Computed values

Crystal & Space group & System & Functional & Remark & Result \\
\hline
tetragonal Nb$_{4}$Mo & I4/m & (110) facet, 10.3 Å thick & hybrid DFT (HSE06) & - & computed band-gap energy 0.00 eV \\
rhombohedral CaPd$_{4}$Ga$_{2}$Al & R$\bar{3}$m & - & PET-MAD-S 1.6 (machine-learned potential) & without LO-TO splitting & maximum zone-center phonon frequency (no LO-TO splitting) 374 cm-1 \\
monoclinic Sr$_{2}$Cu & C2/m & (010) facet, 8.6 Å thick & r2SCAN+D3(BJ)-ATM & - & surface energy 0.64 J m-2 \\
monoclinic Sn$_{2}$Si$_{6}$C$_{7}$Ge & Cm & - & DFT (r2SCAN) & - & electronic density of states near the Fermi level (within about 0.4 eV) 0.061 states/eV per atom \\
orthorhombic Sr$_{2}$CuO$_{3}$ & Immm & C-on-O substitution (C$_{O}$) (next to 2 Cu), dopant: C, 16.7% & DFT (r2SCAN) & - & lattice parameter along the a axis 3.655 Å; unit cell dimension b 3.770 Å; lattice parameter c 12.99 Å; average distance from the impurity site to the 2 nearest atoms 1.811 Å; relative variation of the volume per atom 3.080 % \\
monoclinic PdTe$_{5}$ & P2/m & Mn-on-Pd substitution (Mn$_{Pd}$), 1 out of 4 & PET-OMat-S (machine-learned potential) & - & substitution energy E$_{sub}$ 0.55 eV \\
cubic ScHfMo$_{4}$ & F$\bar{4}$3m & Nb-on-Mo substitution (Nb$_{Mo}$), 1 out of 16 & hybrid DFT (HSE06) & - & electronic density of states near the Fermi level (within about 0.4 eV) 0.725 states/eV per atom \\
PtPdCu6 & P4/mmm & - & hybrid DFT (HSE06) & - & electronic density of states near the Fermi level (within about 0.4 eV) 0.242 states/eV per atom \\
monoclinic ordered Ga$_{0.625}$Al$_{0.375}$P$_{0.75}$As$_{0.25}$ & Cm & Pb-on-Al substitution (Pb$_{Al}$) (next to 3 As and 1 P), 1 out of 6 & r2SCAN+rVV10+SOC & doubtful: it includes the strain energy of another functional's geometry & substitution energy E$_{sub}$ 2.66 eV \\
monoclinic CuI$_{2}$Br & P2$_{1}$/m & - & DFT (r2SCAN) & - & CBM effective mass 1.73 m_0 \\
orthorhombic RbAuS$_{2}$ & Cmcm & (100) facet, 5.7 Å thick & DFT-PBEsol & - & surface energy 0.16 J m-2 \\
V2Mo2Al3 & R-3m & (0001) surface, 18.4 Å film & hybrid DFT (HSE06) & doubtful: it includes the strain energy of another functional's geometry & surface energy 2.32 J m-2 \\
BaSr$_{2}$Ga$_{2}$Si$_{2}$ & - & (010)-oriented slab, slab thickness of about 12 Å, indexed in the ordered cell, Ba atoms nearest the surface replaced with Na & HISS & - & work function φ 3.23 eV \\
AgPbAsS3 & P21/c & (001) surface, 7.2 Å film & PET-MAD-S 1.6 (machine-learned potential) & - & surface energy 0.25 J m-2 \\
rhombohedral PdSnSe$_{2}$ & R$\bar{3}$m & (11$\bar{2}$0) facet, 7.9 Å thick & DFT-PBEsol & - & computed band-gap energy 0.00 eV \\
triclinic Sr$_{2}$In$_{4}$O$_{7}$N & P1 & far configuration & PBEsol+SOC & - & net magnetic moment of the simulation cell (spin only) 1.999 μ_B; maximum local spin moment 0.514 μ_B; maximum on-site orbital magnetic moment (absolute value) 0.008 μ_B \\
trigonal Ca$_{6}$RhPt & P$\bar{3}$1c & - & r2SCAN+SOC & - & electronic density of states near the Fermi level (within about 0.4 eV) 0.536 states/eV per atom \\
LaY2In3Te6 & C2/m & Cl substituting for Te (site 2 of 2), 1 in 18 & hybrid DFT (HSE06) & - & substitution energy E$_{sub}$ -0.06 eV \\
tetragonal La$_{4}$RhPd & P4/mcc & neutral O interstitial (O$_{i}$), 24-site supercell & hybrid DFT (HSE06) & doubtful: the average over energy may be far from the value at the Fermi level itself, and can even change the other way & electronic density of states near the Fermi level (within about 0.4 eV) 0.885 states/eV per atom \\
trigonal Mg$_{3}$HfCo$_{8}$ & P3m1 & neutral Hf-on-Co antisite (Hf$_{Co}$) (site 4 of 4), 36-atom supercell, elemental reference states & SevenNet-0 (machine-learned potential) & - & defect formation enthalpy ΔH$_{f}$ 0.60 eV \\
orthorhombic ordered Zr$_{0.625}$Ti$_{0.375}$N & Cmm2 & Hf-on-Zr substitution (Hf$_{Zr}$) (site 1 of 4), 1 out of 10 & hybrid DFT (HSE06) & - & substitution energy E$_{sub}$ 0.01 eV \\
ilmenite-type CaSnO$_{3}$ & - & Co-on-Ca substitution (Co$_{Ca}$), 1 out of 8 & DFT (r2SCAN) & - & substitution energy E$_{sub}$ 5.16 eV \\
hexagonal Mo$_{3}$RuN$_{4}$ & P$\bar{6}$m2 & Mn-on-Mo substitution (Mn$_{Mo}$) (site 4 of 4), dopant: Mn, 5.56% & DFT-PBEsol & - & electronic density of states near the Fermi level (within about 0.4 eV) 0.559 states/eV per atom; spin polarisation near the Fermi level 3.95 %; maximum local spin moment 2.604 μ_B \\
Ag2CdSiSeTe3 & Cm & - & HISS+SOC & - & CBM effective mass 0.13 m_0 \\
Al4Se4TeS & Pmm2 & - & M06-2X & - & computed band-gap energy 5.46 eV \\
orthorhombic La$_{3}$Bi$_{2}$Te & Immm & neutral H interstitial (H$_{i}$), 30-atom supercell, elemental reference states & r2SCAN+SOC & doubtful: it includes the strain energy of another functional's geometry & defect formation enthalpy ΔH$_{f}$ 0.12 eV \\
cubic MgRuNiGa & F$\bar{4}$3m & (110) facet, 8.4 Å thick & HISS & - & work function φ 4.14 eV \\
MnSi2 & I4/mmm & - & hybrid DFT (HSE06) & - & electronic density of states near the Fermi level (within about 0.2 eV) 0.141 states/eV per atom; spin polarisation near the Fermi level 89.00 %; maximum local spin moment 1.329 μ_B \\
triclinic MgBeGe$_{2}$P$_{3}$Sb & P1 & - & DFT (r2SCAN) & - & directionally averaged hole effective mass (harmonic mean) 0.267 m_0; G$_{H}$ 41.55 GPa; Hill Young's modulus E$_{H}$ 104.2 GPa; excess enthalpy over a mechanical mixture of C2 Be$_{2}$Ge$_{2}$P$_{3}$Sb and C2 Mg$_{2}$Ge$_{2}$P$_{3}$Sb 39.60 meV atom⁻¹; polycrystalline Poisson's ratio ν (Hill average) 0.254; speed of sound (longitudinal, polycrystalline) 5.765 km s⁻¹ \\
InGa2PAs2 & P3m1 & neutral Ga interstitial, 36-atom cell & DFT (r2SCAN) & - & largest atomic shift in the host crystal 0.144 Å \\
cubic V$_{4}$AgTe$_{8}$ & F$\bar{4}$3m & - & MACE-MPA-0 (machine-learned potential) & - & bulk modulus B 43 GPa \\
orthorhombic LaI$_{3}$ & Cmcm & two-dimensional structure, 2 layers thick & MACE-MPA-0+D3(BJ) (machine-learned potential) & - & cleavage energy 0.26 J m-2 \\